Simulation summary

## barium lanthanum aluminum oxide BaLaAlO4 in P212121
HSE06 results
computed min. direct gap: 6.07 eV

## Bi2Te4O11 in C2/c
r2SCANh results
computed min. direct gap: 4.20 eV
computed fundamental gap including spin–orbit effects: 3.68 eV
density ρ: 6.94 g cm⁻³
energy relative to the most stable decomposition products: -12 meV atom⁻¹
lab value: Bi2Te4O11 (chekhovichite, P21): density = 6.88 g/cm³ (measured specific gravity)

## manganese aluminum silicide MnAl2Si in P21/c
r2SCAN results
computed min. direct gap: 0.65 eV

## thallium niobium oxide Tl3NbO4 in Imm2
r2SCANh results
computed min. direct gap: 3.87 eV
computed fundamental gap including spin–orbit effects: 3.30 eV
density ρ: 7.48 g cm⁻³
energy relative to the most stable decomposition products: -18 meV atom⁻¹

## yttrium aluminum nitride YAlN2 in Pmc21
HSE06 results
computed min. direct gap: 3.31 eV
computed fundamental gap including spin–orbit effects: 2.66 eV

## silver tin fluoride AgSnF6 in P-1
HSE06 results
computed min. direct gap: 2.97 eV

## CrVO4-type InPO4 in Cmcm
HSE06 results
computed min. direct gap: 4.76 eV
computed fundamental gap including spin–orbit effects: 4.48 eV
density ρ: 4.73 g cm⁻³
energy relative to the most stable decomposition products: -50 meV atom⁻¹
lab value: band gap = 4.5 eV (orthorhombic), density = 4.91 g/cm³ (orthorhombic, calculated from lattice parameters)

## Sn3Ni3Li4Sb2O16 in Cm
r2SCAN+U results
computed min. direct gap: 1.30 eV